Calculated properties

Crystal	System	Theory	Remark	Distance from the K atom to its nearest neighbour, B (charge 0) [Å]
hexagonal BN	interstitial K (K_i)	r2SCAN+rVV10	this charge state isn't settled	2.43